Simulation summary

r2SCAN+rVV10 run on monoclinic (P21/c) Hf0.5Zr0.5O2 with Al on 6.25% of the cation sites and P on 6.25% of the cation sites, stress-free, one quasi-random Hf14Zr14Al2P2O64 cell (remark: a more distorted form of the stress-free monoclinic phase is lower) finished: Z*(Al), mean = 3.38 e, Z*(Hf), mean = 5.11 e, Z*(Zr), mean = 5.18 e, Z*(P), mean = 4.07 e, Z*(O), mean = -2.48 e